initially unpassivated gold (111) surface with chlorine adsorbed to an areal density of 1.1 atoms/nm², surface unit cell of 0.87 nm² by r2SCAN+rVV10 (remark: from a provisional projection) → mean ICOHP of the intact back bonds to Au before the modification (surface Au bonded to 1 Cl of the added atoms) -0.68 eV, mean ICOHP of the intact back bonds to Au after the modification (surface Au bonded to 1 Cl of the added atoms) -0.63 eV